Computed values

According to r²SCAN+rVV10, CdI2-type SiS<sub>2</sub> (+1.2% [11-20]/[0001] shear strain) has an energy difference ΔE with respect to the unstrained lattice of 0.083 meV per atom and a σ<sub>shear</sub> of 0.117 GPa.

At the TM level, Be3N2 in P63/mmc (+1.2% biaxial strain in the (0001) plane) shows an energy difference ΔE with respect to the unstrained lattice of 3.328 meV per atom and a mean in-plane stress (negative in compression) of 6.682 GPa.